According to HISS, Au on Sn's site in rutile SnO2 (P42/mnm) (net spin 1 μB at charge 0 and 2 μB at charge -1) (remark: the spin is unsure; such barriers missed their lab check, and real ones can be far lower) has a classical capture barrier from the configuration-coordinate curves (electron capture at charge 0) of 0.01 eV, a Marcus capture barrier (electron capture at charge 0) of 0.00 eV and a Marcus capture barrier (hole capture at charge -1) of 0.63 eV.
According to r2SCAN ΔSCF, an O atom (of a hydroxyl; neighbours Ga at 1.96 Å (which has 5 O), In at 2.13 Å (6 O); H at 0.989 Å; 0.99 Å from the defect) at interstitial H (charge +1; as a hydroxyl; nearest metals Ga at 2.5 Å, Ga at 2.6 Å, In at 2.7 Å, Ga at 3.2 Å and Ga at 3.4 Å) in amorphous indium gallium oxide with an atomic In:Ga ratio of 1:5 (remark: a learned potential made the glass; includes a lasting rearrangement of the glass; without the cell's charged background, about 0.2 eV higher per unit of positive charge) has a core-level O 1s binding-energy shift (relative to its element's mean in the defect-free film) of 0.51 eV.
At the transition-state theory on HSE06//r2SCAN+rVV10 with r2SCAN+rVV10's prefactor level, a single germanium adatom on a bare AlN(10-10) surface (remark: the same calculation in r2SCAN+rVV10 missed its lab check on barriers; assumes that the spin changes freely along the path; only a scale, as the barrier is under 3 kT) shows a rate per path of hopping in the easiest direction (400 °C) of 2.4e+11 s⁻¹.
At the r2SCAN+rVV10 level, the ligand transfer F* + SOCl2 → Cl* + SOFCl, which hands Cl to a top Si atom (originally bonded to 3 N and 1 F) on (0001)-oriented β-Si3N4 with a mixed surface termination of F (6.0 per nm²) and NH (6.0 per nm²) (1.50 nm² surface cell) (remark: not checked against measurements) shows an adsorption energy before reaction (negative if bound) of -0.48 eV, a reaction energy (from the separated reactants to the separated products) of 0.61 eV, a reaction energy (from the separated reactants to the adsorbed products, before desorption) of 0.29 eV and a desorption energy of the gaseous product of 0.32 eV.
According to rev-vdW-DF2, the sublimation of 1/2 mol of solid Yb2(C5H5)4(NH2)2 to give 1 mol of gaseous YbC10H12N (molecular crystal, space group I222) (remark: this method missed its lab check on differences between like compounds; this functional's sublimation energies depend on the pseudopotentials) has a static sublimation energy (no vibrations) of 207.3 kJ/mol and a sublimation enthalpy at 298 K of 199.0 kJ/mol.
At the r²SCAN level, Ti-alloyed polar Pca2₁ Hf0.5Zr0.5O2 with Ti on 12.5% of cation sites ((111)-oriented film, ε = -2% (biaxial), one Hf14Zr14Ti4O64 special quasirandom structure, monodomain, x1 along the long cell axis, x3 along P referenced to fluorite) (remark: not checked against measurements) shows a piezoelectric constant e33 of -2.03 C/m², a piezoelectric constant e31 of -2.56 C/m², a piezoelectric constant e32 of -2.26 C/m², a piezoelectric constant e15 of -0.43 C/m² and a piezoelectric constant e24 of 0.84 C/m².
At the r2SCAN+rVV10 with HSE06 band edges level, H_Te in rhombohedral bismuth telluride (R-3m, #166) (Wyckoff position 6c, coordinated by 3 Bi and 2 Te at 3.36 Å on average) (remark: this method missed its lab check on levels) shows a zero phonon line (electron capture at charge -2) of 0.68 eV and a relaxation energy (electron capture at charge -2) of 0.72 eV.
At the PBEsol level, a single Cu adatom on Al(111) under 1.5% of biaxial compression (remark: not checked against measurements) shows a hopping diffusion barrier in the easiest direction of 0.025 eV and a barrier for exchange with a surface atom of 0.561 eV.
According to transition-state theory on RPBE//r2SCAN+rVV10, the reaction O-ZrI3* + NH3 → O-ZrI2(NH2)* + HI (co-reactant's ligand exchange; following O-H* + ZrI4 → O-ZrI3* + HI; the grafted Zr is bonded to one O and one OH of the surface) on α-cristobalite SiO2(101) with 4.9 single silanols per nm² (1.63 nm² cell) (remark: r2SCAN+rVV10 missed its lab check on barriers) has a log10 of the rate constant of crossing the barrier in s⁻¹ (from the adsorbed state, 400 °C) of 1.4.
According to r2SCAN+rVV10, the reaction Si4H10(g) → Si2H5* + Si2H5* (dissociative adsorption) at the two atoms of one dimer (bare Si and bare Si) on Si(001)-(2×1):H surface, apart from the reacting sites (2.36 nm² surface cell) (remark: this method missed its lab check on barriers; a lower path may exist) has an activation barrier (from the adsorbed state) of 0.58 eV, a transition-state energy (relative to the separated reactants) of -0.16 eV, a reverse barrier of 2.65 eV and an overall barrier (largest rise from any state to a later one) of 0.58 eV.
According to rev-vdW-DF2 on r2SCAN+rVV10 geometries, the reaction Si-O + HBr → Si-Br + H-O of one molecule with one Si-O bond in fluorinated silicate glass (SiOF) containing 7 at.% F (Si36F8O68 cell) (single site chosen for a low-energy product: bond length 1.63 Å, Si under attack with 4 O neighbors, departing O with 2 Si neighbors and a bond angle of 128°) (remark: the same calculation in r2SCAN+rVV10 missed its lab check on reaction energies; the glass is a bond-switching model) has a reaction energy (from the free gas and the empty glass, negative if favourable) of -0.27 eV.
According to r²SCAN, Cr_Al in InAl3As4 (P-43m, #215) (alloy with ordered site occupancies) has a unpaired electrons (charge +1) of 2, a unpaired electrons (charge 0) of 3, a unpaired electrons (charge -1) of 4, a unpaired electrons (charge -2) of 5, a local moment on the Cr atom (charge +1, in its PAW sphere) of 2.62 μB and a local moment on the Cr atom (charge 0, in its PAW sphere) of 3.00 μB.